Ag2MnSiO5 (P4/nmm)
functional: PBE+U
ΔE$_f$: -1.7 eV atom⁻¹

BiScO3 (R3m)
functional: DFT-r2SCAN
ΔE$_f$: -2.6 eV atom⁻¹

CdSe$_5$Zn$_4$ (#119)
functional: PBE+D4
remark: doubtful: it includes the strain energy of another functional's geometry
ΔE$_f$: -0.6 eV atom⁻¹

TmZn (Pm-3m)
functional: PET-OMat-S (machine-learned potential)
ΔE$_f$: -0.4 eV atom⁻¹

Cl$_6$Cs$_2$LiLu (#166)
functional: DFT (LDA)
ΔE$_f$: -2.3 eV atom⁻¹

CCr$_3$Ge (#63)
functional: DFT-PBE
ΔE$_f$: -0.1 eV atom⁻¹

Mg2ZnO3 (P3m1), P3m1 order with 33% unlike pairs
functional: BLYP
remark: doubtful: it includes the strain energy of another functional's geometry
ΔE$_f$: -2.4 eV atom⁻¹

Ba$_2$MnO$_6$Zr (#225)
functional: PBE+U
ΔE$_f$: -3.1 eV atom⁻¹